At the rev-vdW-DF2 level, an isolated Re adatom on clean β-Mo2N(001) (remark: functionals disagree on its spin) shows a nearest-neighbour distance to Mo at the saddle point for the most facile hop of 2.27 angstrom, a hTS of the easiest hop (zero at the clean surface's outermost atom) of 1.48 angstrom, a Bader charge at the transition state for the most favourable hop of -0.19 e and a size of the adatom's Hirshfeld spin moment at the activated state of the easiest hop of 0.36 Bohr magnetons.

According to GGA-PBEsol, a Hf monomer on Mo(100) (remark: probably depends on the cell's size) has a nearest Mo neighbor distance at the minimum-energy binding site of 2.68 angstrom, a had at the global-minimum site (zero at the clean surface's outermost atom) of 1.56 angstrom, a Bader charge at the most stable site of 0.48 e and an absolute value of the Hirshfeld-projected spin moment on the adatom, most stable site of 0.00 Bohr magnetons.

At the r2SCAN+rVV10 level, an individual Mo adatom on top of the second pseudomorphic Mo layer on Ru(0001) (remark: the adatom is partly embedded, or the surface buckles under it; the added element's arrangement is assumed) shows a nearest Mo neighbor distance at the minimum-energy binding site of 2.39 angstrom, a had at the global-minimum site (zero at the clean surface's outermost atom) of 1.77 angstrom, a Bader charge at the most stable site of -0.01 e and an absolute value of the Hirshfeld-projected spin moment on the adatom, most stable site of 0.00 Bohr magnetons.